We ran RPBE on rescaled rev-vdW-DF2 geometries on an atomic N adlayer on the Al-terminated Al3Ta(110) surface (4.3 N atoms/nm²) (remark: the same calculation in rev-vdW-DF2 missed its lab check on pure metals) and found that its per-N average adsorption energy relative to gaseous NH3 minus 3/2 gaseous H2, negative if exothermic is 0.45 eV.